Calculated properties

## the gas-phase dissociation MoO2(acac) → MoO2 + acac, acac: acetylacetonato
B2GP-PLYP-D3(BJ)//ωB97X-D3(BJ) results
remark: not checked against measurements
bond dissociation energy D_0: 5.38 eV